crystal, symmetry, case, method, remark, result
TaIrZn2, #119, "neutral Zn vacancy (site 2 of 2), 32 atoms per supercell", DFT-HSE06, -, theoretical largest gap near EF 0.301 eV; theoretical energy gap between occupied and unoccupied states 0.000 eV
In3AlN3As, Pm, "Te substituting for As, 1 in 4", r2SCAN+D3(BJ), -, substitution energy E_sub 0.90 eV
Mn4Co3, #148, "Cr dopant on a Mn site (next to 6 Co and 2 Mn), site fraction 1/16", r2SCAN+rVV10, doubtful: it includes the strain energy of another functional's geometry, substitution energy E_sub -0.13 eV
Li2Cd2Ag, #83, -, DFT-r2SCAN, -, density of states N(E) averaged over approximately EF ± 0.4 eV 0.298 states/eV per atom
Mn6BGe2, #189, -, DFT-r2SCAN, -, length of lattice vector a 6.466 Å; c-axis lattice parameter 3.177 Å
YVO4 (yttrium orthovanadate), #141, "Ge dopant on an O site, site fraction 1/24", r2SCAN+rVV10, -, net spin magnetization integrated over the cell 2 μ_B; largest on-site spin moment 0.692 μ_B
Mg2HfPt3(10-10) slab, #164, 3.9 Å slab, DFT-HSE06, -, theoretical electronic band gap 0.00 eV
KAuI4, P21/c, "(001) surface, 6.8 Å film", DFT-PBEsol, -, valence band maximum below the vacuum level 5.28 eV